| compound | space group | case | method | result |
|---|---|---|---|---|
| CaMg3O4 | Pmmm, no. 47 | at 600 K | r2SCAN meta-GGA | wavenumber below which modes carry 50% of the heat in a polycrystal with 100 nm grains 144 cm⁻¹; wavenumber below which modes carry 90% of the heat in a polycrystal with 100 nm grains 422 cm⁻¹ |
| LaAgOS | P4/nmm, no. 129 | - | r2SCAN meta-GGA | max. polar LO freq. 539 cm⁻¹ |